Simulation summary

reaction of H$_{3}$PO$_{4}$ with Si(OH)$_{3}$(OHf(OH)$_{3}$) in aqueous solution to form P(O)(OH)$_{2}$(OHf(OH)$_{3}$) and Si(OH)$_{4}$, 1 M undissociated species in pure water, implicit solvent only / DLPNO-CCSD(T)/CBS//B3LYP-D4 plus ωB97M-V/SMD solvation (remark: checked against only a few measurements) / G(products) − G(reactants) at 25 °C: -9.7 kJ mol⁻¹
hydroxylated α-Al$_{2}$O$_{3}$(0001) (15.3 bridging OH/nm²), band of the Al-O stretch of OH bonded to two Al (mixed with the bend of OH bonded to two Al; motion of the slab's own bonds; 5 modes per cell) at the reacting site before the step O-H* + O-HfCl3* → (O)2HfCl2* + HCl (earlier: HfCl4 binds at O-H and loses Cl as HCl), lateral cell size 1.4 nm² / r2SCAN+rVV10 / average interatomic distance in the bonds that stretch: 1.803 Å / Cartesian spring constant between the bonded atoms along the internuclear axis: 11.8 eV/Å²
the gas-phase dissociative electron attachment e⁻ + MoMe(CO)3 → Mo(CO)3 + CH3⁻ / ωB97M-V//ωB97X-D3(BJ) (remark: not checked against measurements) / E$_{th}$ (thermochemical, 0 K): 1.71 eV
C$_{2}$H$_{6}$(a) → C$_{2}$H$_{5}$(a) + H(a) on Ti$_{5}$Si$_{3}$(0001)-Si/Ti / harmonic transition-state theory on optB88-vdW//rev-vdW-DF2 (remark: the same calculation in rev-vdW-DF2 missed its lab check on barriers; the program warned about an electronic state) / log10 of the forward rate coefficient in s⁻¹ at 200 °C: 8.8 / log10 of the forward rate coefficient in s⁻¹ at 300 °C: 9.3 / log10 of the forward rate coefficient in s⁻¹ at 400 °C: 9.7 / lg(k$_{rev}$/s⁻¹) at 300 °C, site-normalised, unit coverages: -5.9 / log10 γ at 300 °C, γ = reaction probability per gas-surface collision: -2.5
zinc-blende GaSb (F-43m), Sn on Ga's site, charge +1 / PBEsol (remark: the host's gap nearly or wholly closes in this functional) / longitudinal force constant Φ$_{L}$(Sn–Sb) for the 4 Sb atoms nearest to Sn: 5.6 eV/Å²
amorphous WO$_{3}$ with 4.1 × 10¹⁴ OH/cm² (model of W native oxide), (1,3-cyclohexadiene)(p-cymene)ruthenium adsorbed, lateral cell area: 1.46 nm² / optB88-vdW//r2SCAN+rVV10 (remark: not checked against measurements; an electron probably moves on adsorption; one patch of a glass that a learned potential made; the adsorbed molecule is an ion) / molecular adsorption energy (negative if bound): -1.47 eV
amorphous oxide with a metal composition of In:Ga:Zn = 10:1:1, O atom (bonded to 3 In; 3.64 Å from the defect) at an O vacancy (charge 0; the missing O was bonded to 4 In; nearest metals In at 2.0 Å, In at 2.0 Å, In at 2.5 Å, In at 3.0 Å and Zn at 3.4 Å) / r²SCAN (remark: such values missed their lab check; a learned potential made the glass; it may ionize in a larger cell) / ¹⁷O quadrupolar coupling constant C_Q: 4.80 MHz / EFG asymmetry parameter η: 0.28
Si2N2O (Cmc21), O on N's site next to interstitial H, charge 0, atom: N with 3 Si at 1.70 to 1.71 Å, 4.1 Å from the defect / PBEsol ΔSCF on r2SCAN geometries (remark: such values missed their lab check) / N 1s BE shift vs. pristine crystal: -0.17 eV
intermediate of the gas-phase ligand exchange MoCp(CO)2(NO) + AlCl3 → MoCl(CO)2(NO) + AlCpCl2, spin multiplicity 1, containing both the breaking and the forming bonds / PW6B95-D3(BJ)//ωB97X-D3(BJ) (remark: not checked against measurements) / H(298 K) − ΣH(free reactants, 298 K): -30.3 kJ mol⁻¹
oxygen-deficient Al-doped rutile TiO$_{2}$ (2 Ti-site Al and 1 O vacancy in 16 f.u.), epitaxial (101) film at a biaxial strain of -1%, most stable of the arrangements tested, P1 structure, in the ideal rutile frame / PBEsol (remark: not checked against measurements; the rutile cell can't hold a distortion that may lower it; for one orientation of the dopants) / unit-cell dimension a: 4.556 Å / lattice parameter b: 4.534 Å / c: 2.939 Å / cell volume divided by the number of formula units: 30.35 Å3 / largest cell-angle deviation Δθ$_{max}$ from 90°: 1.1 °
non-crystalline In-Ga oxide of metal composition In:Ga = 1:2, O atom (bonded to 1 In and 2 Ga; 3.78 Å from the defect) at interstitial H (charge -1; as a hydroxyl; nearest metals Ga at 2.5 Å, In at 2.6 Å, Ga at 2.6 Å, In at 2.8 Å and Ga at 2.9 Å) / r²SCAN (remark: such values missed their lab check; a learned potential made the glass; metals trap two of the electrons, and in HSE06 such forms are almost never as stable as charge +1; includes a lasting rearrangement of the glass) / ¹⁷O quadrupolar coupling constant C_Q: 6.28 MHz / EFG asymmetry parameter η: 0.14
the gas-phase reaction HfCp2Me2 + HF → HfCp2MeF + CH4 / ωB97M(2)//PBE0-D3(BJ) / molar enthalpy of reaction, Δ_rH_m, at 298 K: -211.1 kJ mol⁻¹